First-principles data

Within PBEsol, CaAl2Se4 (I-4) (remark: doubtful) is found to have a mh* (harmonic average over directions) of 1.465 m₀.